1. Sr2Mn2OTe2F2 (I4/mmm, tetragonal), [110] axis strained uniaxially by -1.5%: r2SCAN meta-GGA largest single-site spin moment (m_max) 4.128 μ_B, strain energy Es 1.417 meV atom⁻¹, longitudinal stress in uniaxial tension (+) or compression (−) -1.498 GPa
2. LaEr2In (P4/mmm, tetragonal): GGA-PBEsol largest single-site spin moment (m_max) 2.464 μ_B
3. EuAgTeF (P4/nmm, tetragonal), using the EuAgSeF cell parameters: PBEsol+SOC largest single-site spin moment (m_max) 6.578 μ_B, maximum absolute site-resolved orbital moment m_orb 0.100 μ_B
4. NiNb2O6 (C2/m, monoclinic): PBEsol+SOC largest single-site spin moment (m_max) 1.579 μ_B, maximum absolute site-resolved orbital moment m_orb 0.169 μ_B
5. NiSnO3 (R-3, rhombohedral): B3LYP largest single-site spin moment (m_max) 1.729 μ_B
6. Mn2CoMoO6 (R3, rhombohedral): GGA-PBEsol (remark: doubtful) largest single-site spin moment (m_max) 2.158 μ_B
7. MnBeZn2O4 (I-42m), -0.8% uniaxial strain along [110]: MS1 largest single-site spin moment (m_max) 4.445 μ_B
8. Ba2RuZnO6 (Fm-3m, cubic): HSE06 hybrid DFT (remark: not the ground state; doubtful: the cells may be in different spin or electronic states, so their differences needn't come from the stated change) largest single-site spin moment (m_max) 1.277 μ_B
9. GdCuOSe (P4/nmm, tetragonal), [100] axis strained uniaxially by +1.5%: AM05+U largest single-site spin moment (m_max) 6.865 μ_B
10. RbVI3 (P63/mmc): B3LYP (remark: not the ground state) largest single-site spin moment (m_max) 2.829 μ_B [experiment: ordered moment = 1.4 μB (for V, extrapolated to 0 K)]
11. Cd2MnS3 (P63mc), on the lattice of Cd2ZnS3: DFT-LDA largest single-site spin moment (m_max) 4.167 μ_B
12. CuSiO3 (Pmma, orthorhombic), [010] axis strained uniaxially by -1.5%: LC-ωPBE (remark: not the ground state) largest single-site spin moment (m_max) 0.768 μ_B
13. Cs2KMoBr6 (Fm-3m), on the lattice of Cs2KMoCl6: PBEsol+SOC largest single-site spin moment (m_max) 2.349 μ_B, maximum absolute site-resolved orbital moment m_orb 0.017 μ_B
14. CuGeF6 (P-1, triclinic), -0.5% equibiaxial strain in (001): GGA-PBEsol largest single-site spin moment (m_max) 0.749 μ_B, strain energy Es 0.075 meV atom⁻¹, half-trace of the in-plane stress tensor (compression negative) -0.200 GPa
15. K2FeGeTe4 (I-42m, tetragonal): mTASK largest single-site spin moment (m_max) 3.634 μ_B
16. BaSrLaRuO6 (R3, rhombohedral), [11-20] axis strained uniaxially by -1.5%: r2SCAN+rVV10 (remark: not the ground state) largest single-site spin moment (m_max) 1.801 μ_B